## Rb3LuV2O8 [P-3m1]
r2SCAN results
remark: has imaginary modes
most imaginary phonon frequency: -28 cm-1
highest phonon frequency: 989 cm-1
highest longitudinal phonon frequency at gamma: 989 cm-1